Calculated properties

A substitutional rhodium atom in germanium-I (net charge -1 e) was studied in HSE06 (remark: rough, as its electronic state depends on the k-points), where its d_Rh–Ge (4 nearest Ge) equals 2.35 Å.